We ran r²SCAN on monoclinic Cu₃PSe₃S [Cm] and found that its stiffness matrix element C44 is 43.4 GPa, its stiffness matrix element C55 is 44.4 GPa, its stiffness matrix element C66 is 21.5 GPa, its stiffness matrix element C15 is -0.8 GPa, its stiffness matrix element C25 is -0.1 GPa and its stiffness matrix element C35 is -1.0 GPa.
We ran r²SCAN on BaZrGe2O7 [C2] and found that its stiffness matrix element C11 is 239 GPa, its stiffness matrix element C12 is 65.6 GPa, its stiffness matrix element C13 is 87.8 GPa, its stiffness matrix element C22 is 133 GPa, its stiffness matrix element C23 is 103 GPa and its stiffness matrix element C33 is 178 GPa.